Computed values

pristine Si(100) in the p(2×2) buckled-dimer reconstruction after an uptake of 6.8 HCl nm⁻², recoil ejection of Si2HCl3 from the surface, T = 0 K, supercell area 1.18 nm², one trajectory following a 23.22 eV outward normal recoil of the whole Si2HCl3 species, with its Si atom 3.16 Å deeper than the topmost atom and 2 Si–Si bonds to the surface by r2SCAN molecular dynamics => force pulling the Si2HCl3 fragment back toward the surface at 75.73 fs 0.22 eV/Å, force pulling the Si2HCl3 fragment back toward the surface at 87.21 fs 0.11 eV/Å, force pulling the Si2HCl3 fragment back toward the surface at 101.1 fs -0.55 eV/Å